{"formula": "TiV₄ intermetallic", "sg": "P4₂/mnm, tetragonal", "xc": "r²SCAN", "E_f [eV atom⁻¹]": 0.09}
{"formula": "TlCuI₂Br₆", "sg": "P-1, triclinic", "xc": "r2SCAN+rVV10", "E_f [eV atom⁻¹]": -0.30}
{"formula": "potassium uranium tin telluride (K₂U₂SnTe₆)", "sg": "C2/m, monoclinic", "xc": "r2SCAN+rVV10", "E_f [eV atom⁻¹]": -0.98}
{"formula": "cobalt zinc phosphide (Co₁₂Zn₂P₇)", "sg": "P-6, hexagonal", "xc": "r²SCAN", "E_f [eV atom⁻¹]": -0.38}
{"formula": "CaCu₂Al₂ intermetallic", "sg": "P4/nmm, tetragonal", "xc": "r²SCAN", "E_f [eV atom⁻¹]": -0.27}
{"formula": "WRu₄Ga₃ intermetallic", "sg": "R-3m, rhombohedral", "xc": "r²SCAN", "E_f [eV atom⁻¹]": -0.34}
{"formula": "nickel iron chromium sulfide (NiFeCr₄S₈)", "sg": "F-43m, cubic", "xc": "r²SCAN", "E_f [eV atom⁻¹]": -0.92}
{"formula": "Sr₂MgCu₂ intermetallic", "sg": "Immm, orthorhombic", "xc": "r²SCAN", "E_f [eV atom⁻¹]": -0.02}